- NiZnAs(001) surface (P4/nmm, no. 129), slab thickness = 16.6 Å: DFT-r2SCAN surface energy σ 0.99 J m⁻²
- Pb3SeTe2(100) surface (Pmmn, no. 59), slab thickness = 4.5 Å: PET-OMat-S (machine-learned potential) surface energy σ 0.16 J m⁻²